{"compound": "Sr2MoH2", "space_group": "Fmmm", "method": "HISS", "net magnetization [Bohr magnetons per atom]": 1.12}
{"compound": "Fe2InPb", "space_group": "Imm2", "method": "SOGGA11", "net magnetization [Bohr magnetons per atom]": 1.00}
{"compound": "FeIrNiV", "space_group": "P-1", "method": "PBEsol", "remark": "doubtful", "net magnetization [Bohr magnetons per atom]": 0.38}
{"compound": "manganese niobate", "space_group": "C2/m", "method": "RS-DDH", "net magnetization [Bohr magnetons per atom]": 0.56}